At the transition-state theory on HSE06-D3(BJ)//r2SCAN+rVV10 level, the reaction Mo(PhEt)2 → Mo(PhEt)* + PhEt (Mo(PhEt)2 = bis(ethylbenzene)molybdenum) on hydroxylated m-ZrO$_{2}$($\bar{1}$11) with 4.5 bridging OH/nm² (1.33 nm² supercell, gas pressure 10 Pa) (remark: r2SCAN+rVV10 missed its lab check on sticking probabilities; a higher saddle may lie on the way; a lower path may exist; an upper limit) shows a k$_{B}$ T² d ln k/dT for the reaction from the adsorbed state at 250 °C of 1.64 eV, a decadic logarithm of the rate coefficient in s⁻¹ for reaction out of the adsorbed state at 250 °C of -2.2 and a log10 of the probability of reaction per gas-surface collision at 250 °C of -8.1.
According to PBEsol on r2SCAN geometries, Sb substituting for Pt at the (111) coherent twin boundary in Pt in #225 (remark: not checked against measurements) has a ΔE$_{seg}$ (site adjacent to the fault plane, nearest position, negative = segregation favored) of -0.094 eV.
At the transition-state theory on CCSD(T)//PBE0-D3(BJ) level, the gas-phase reaction Mo(EtCp)2H2 + NH3 → Mo(EtCp)H2(NH2) + EtCpH (remark: not checked against measurements; the saddle lies below the separated products; the barrier from the reactants' complex may be much higher) shows a base-10 logarithm of the per-molecule reaction rate in s⁻¹ at 200 °C and p(co-reactant) = 100 Pa of -20.9, a base-10 logarithm of the per-molecule reaction rate in s⁻¹ at 300 °C and p(co-reactant) = 100 Pa of -16.9 and a base-10 logarithm of the per-molecule reaction rate in s⁻¹ at 400 °C and p(co-reactant) = 100 Pa of -14.0.
According to optB88-vdW//rev-vdW-DF2, CH$_{3}$N(C)CHCH(O)N(CH)CH$_{3}$* on Co(0001) (remark: the same calculation in rev-vdW-DF2 missed its lab check) has an E$_{form}$ using CH$_{4}$, NH$_{3}$, H$_{2}$O and H$_{2}$ gases as references of 7.39 eV.
At the r2SCAN level, a Zn atom (bonded to 5 O; 3.40 Å from the defect) at interstitial H (charge -1; as H on metal; nearest metals Zn at 1.6 Å, Zn at 1.7 Å, Ga at 2.3 Å, Zn at 2.9 Å and Zn at 3.0 Å) in amorphous multicomponent oxide with In, Ga and Zn cations in a mole ratio of 1:3:6 (remark: such values missed their lab check; a learned potential made the glass; usually not the lowest form at this charge) shows a ⁶⁷Zn quadrupole coupling constant (C_Q) of 8.1 MHz and an asymmetry parameter of the nuclear quadrupole interaction of 0.54.
At the r2SCAN level, wurtzite Al0.75Sc0.25N with O on 6.25% of the anion sites and compensating vacancies on 2.08% of the cation sites ((0001) film at +2% biaxial strain, one quasi-random Al35Sc12N45O3 cell) (remark: the same calculation in r2SCAN+rVV10 missed its lab check) shows a kt2 (electromechanical coupling) of 21.4 %.
At the HSE06 ΔSCF on r2SCAN+rVV10 geometries level, a surface Zn atom (bonded to 3 O; 3.0 Å below the surface's top heavy atom) of clean amorphous InGaZnO$_{4}$ surface (remark: its lab check passed, but had no case like this; one small patch, and a learned potential made the glass; its calibration, in a metal, may not carry over) shows a Zn 2p3/2 binding energy (referenced to the vacuum level, calibrated to one measured line) of 1027.62 eV.
According to HSE06, a missing O atom (VO) in HfO$_{2}$ in #29 (charge -1, spin 1/2, on the O site with 4 Hf at a mean 2.18 Å, about C1 symmetry, nucleus: O with 3 Hf at 2.02 to 2.17 Å, 5.5 Å from the atom with the most spin) (remark: the electron may be partly the host's own) has a ¹⁷O A-tensor eigenvalue of smallest magnitude of -6.43 MHz, a ¹⁷O principal hyperfine coupling constant (middle by magnitude) of -6.48 MHz, a principal component of A(¹⁷O) with the largest absolute value of -8.97 MHz and a core spin-polarisation contribution to A$_{iso}$(¹⁷O) of 0.49 MHz.
At the HISS level, a Si dangling bond (backed by three Si, a centre of the Pb family) near the interface of SiO$_{2}$ on a Si(001) substrate (model #4) (depth in Si = 1.3 Å, relative to interface 1) (remark: one site in one model; one charge is only metastable; the same calculation in HSE06 failed its lab check) shows a (+1/0) charge transition level above the Si VBM of -0.07 eV.
According to DD-r2SCAN, a vacancy of Ga in β-Ga2O3 in C2/m (on the Ga site with 4 O neighbours at a mean 1.84 Å, net spin 2 μB at charge -1 and 1 μB at charge -2, in a metastable form at charge -1) (remark: one charge is never the lowest (negative U); from an extrapolated curve; such barriers missed their lab check, and real ones can be far lower) has a classical thermal barrier for electron capture from the 1D configuration-coordinate model, starting charge state -1 of 0.53 eV.
According to r2SCAN-D4//ωB97X-D3(BJ), the gas-phase electron-impact dissociative ionization SiOFBr + e⁻ → F⁺ + SiOBr + 2e⁻ (remark: not checked against measurements) has a thermochemical threshold E$_{th}$(0 K) of 23.44 eV.
At the optB88-vdW//rev-vdW-DF2 level, the reaction Ru(PhEt)(chd)(g) → Ru(s) + PhEt(g) + C6H6(g) + H2(g) (PhEt: ethylbenzene, chd: 1,3-cyclohexadiene) (remark: this method missed its lab check, putting depositions too far uphill) shows a ZPE-uncorrected reaction energy (electronic energies only) of -1.11 eV, a Gibbs free energy of reaction at 200 °C and 1 bar partial pressure of each gas of -2.79 eV, a Gibbs free energy of reaction at 300 °C and 1 bar partial pressure of each gas of -3.09 eV and a Gibbs free energy of reaction at 400 °C and 1 bar partial pressure of each gas of -3.39 eV.
At the r2SCAN level, a Ga atom (bonded to 5 O; 3.93 Å from the defect) at interstitial H (charge -1; as H on metal; nearest metals Zn at 1.6 Å, In at 1.9 Å, In at 3.0 Å, Zn at 3.3 Å and Zn at 3.3 Å) in amorphous In-Ga-Zn oxide (In:Ga:Zn = 2:2:1) (remark: not checked against measurements; a learned potential made the glass; usually not the lowest form at this charge; includes a lasting rearrangement of the glass; without the cell's charged background, about 0.2 eV higher per unit of positive charge; with the core hole its sign may differ) shows an initial-state contribution to the Ga 1s binding energy shift from the average over Ga atoms in the defect-free film of 0.16 eV and a Ga 1s binding energy shift in the initial-state approximation, relative to the same atom without the defect of 0.14 eV.
At the r2SCAN level, B replacing O (BO) in α-TeO$_{2}$ (remark: this charge state isn't settled) shows a nearest-neighbour B–O distance, charge state -3 of 1.48 Å and an off-centre displacement of the B atom at charge -3 of 0.98 Å.
According to HSE06 at r2SCAN's lattice, a N–N defect pair (NC–NC) in 4H-SiC in #186 (4H, q = 0, Cs symmetry) has an average N–Si bond length (3 bonds) for the defect N atom farther from its nearest Si of 1.841 Å and an average N–Si bond length (3 bonds) for the defect N atom closer to its nearest Si of 1.800 Å.
According to r2SCAN-D4//ωB97X-D3(BJ), the gas-phase dissociative ionization e⁻ + Zr(OiPr) → Zr + OiPr⁺ (rearranged) + 2 e⁻ (remark: not checked against measurements; an atom's spin-orbit lowering may be too small) has a thermochemical threshold E$_{th}$(0 K) of 10.49 eV.
At the r2SCAN level, a threefold-coordinated Ga with a dangling bond, bonded to two As and one O, near the interface of Al$_{2}$O$_{3}$ on the cation-terminated In$_{0.5}$Ga$_{0.5}$As(001) surface (0.5 Å into the In0.5Ga0.5As from interface 2, the lower cation-terminated (001) face of In0.5Ga0.5As against Al2O3, total charge 0, reaction: Ga-H + HF → Ga-F + H2) (remark: one path at one site in one model; only H's modes are counted, with one too many at the saddle; not checked against measurements) shows a zero-point energy of the transition state minus that of the reactant state, with hydrogen of -0.050 eV, a ZPE correction to E$_{a}$,fwd with D in place of H of -0.035 eV, a ΔZPE of the reverse barrier with hydrogen of 0.041 eV, a zero-point energy correction to the reverse barrier for deuterium of 0.029 eV, a ZPE correction to the reaction energy (H) of -0.091 eV and a zero-point energy contribution to ΔE of reaction, with deuterium of -0.064 eV.
According to ωB97X-D3(BJ), the encounter complex of RuCl2(CO)2 and NH3 en route to the oxidative-addition product RuH(NH2)Cl2(CO)2 in the gas phase (spin-zero state) has a distance between the N and H atoms whose bond is broken in the reaction of 1.02 Å, a Mayer bond order for the nitrogen–hydrogen bond that undergoes cleavage in the reaction of 0.96, a d(Ru–N) for the bond formed by the reaction of 2.15 Å, a Mayer bond index of the Ru-N bond that the reaction creates of 0.42, a d(Ru–H) for the bond formed by the reaction of 2.66 Å and a Mayer bond index of the Ru-H bond that the reaction creates of 0.00.
At the r2SCAN-D4//ωB97X-D3(BJ) level, the gas-phase protolysis MoOCl4 + HN(CH3)2 → MoO(N(CH3)2)Cl3 + HCl (remark: the same calculation in ωB97M-V missed its lab check on transition metals' reaction enthalpies) shows an enthalpy of reaction at 298 K of -36.6 kJ mol⁻¹.
According to PBEsol, GaAs in #216 (uniaxial strain ε$_{zz}$, z ⊥ (110), ε$_{xx}$ = ε$_{yy}$ = ε$_{xy}$ = 0) (remark: not checked against measurements) has a theoretical strength σ$_{th}$ without Poisson contraction (uniaxial strain, first Cauchy stress peak) of 14.3 GPa and a critical engineering strain ε$_{c}$ at peak tensile stress of 24 %.
At the detailed balance with unit sticking on r2SCAN+rVV10//rev-vdW-DF2 level, CO2 adsorbed on Mo(111) (remark: the same calculation in rev-vdW-DF2 missed its lab check on binding energies) shows a base-10 logarithm of the desorption rate constant in s⁻¹ at 200 °C of -7.4, a base-10 logarithm of the desorption rate constant in s⁻¹ at 300 °C of -3.3 and a base-10 logarithm of the desorption rate constant in s⁻¹ at 400 °C of -0.4.
At the ωB97X-D3(BJ) level, gaseous BCl2(OH)⁻ (doublet, anion of: dichloro(hydroxy)borane) (remark: the ion is at best metastable) shows a center-to-ligand d$_{min}$(B–Cl) of 1.868 Å, a maximum centre-to-ligand B–Cl distance of 1.922 Å, a B–O distance of 1.420 Å, a ∠Cl–B–Cl of 111 degrees, a smallest Cl–B–O bond angle of 111 degrees and a maximum bond angle θ(Cl-B-O) of 112 degrees.
According to CCSD(T)//ωB97X-D3(BJ), the gas-phase dissociative ionization e⁻ + Hdmap → (CH3)2NCH2C(CH3)OH⁺ (rearranged) + H + 2 e⁻ (parent molecule: 1-dimethylamino-2-propanol) has a thermochemical threshold E$_{th}$(0 K) of 8.77 eV.
According to rev-vdW-DF2, substitutional C at the Pt site 4.0 Å below the Si-terminated PtSi(011) surface (c > a > b cell setting, C does not stay on the site when relaxed) (remark: this method missed its lab check on pure metals) has a ΔE for host + CH$_{4}$(g) → host with C in place of one Pt + 2 H$_{2}$(g) + Pt(s) of 3.84 eV.